Nb3Hf2Ta3C8 (P2/m) by MACE-MPA-0 (machine-learned potential) => lowest optical-branch frequency at the BZ center (negative for an imaginary mode) 89.50 cm^-1
Cu2SnTe3 (Imm2, no. 44), (010) biaxial strain, ε = +0.5% by hybrid DFT (HSE06) => V/N 29 A^3/atom
Fe9CoPt2 (C2/m, no. 12), (001) biaxial strain, ε = +1.5% by DFT-PBEsol => V/N 12 A^3/atom
RbCuF6 (R-3, no. 148), in the RbAuF6 lattice by evGW0@r²SCAN => calculated VBM–CBM gap 5.1 eV